monoclinic HfO2 (P21/c), interstitial H, charge -1 by r²SCAN → interatomic distance r(H–Hf) to the 3rd closest Hf atom 2.52 Å, spring constant for stretching between hydrogen and the 3rd closest hafnium atom -1.4 eV/Å²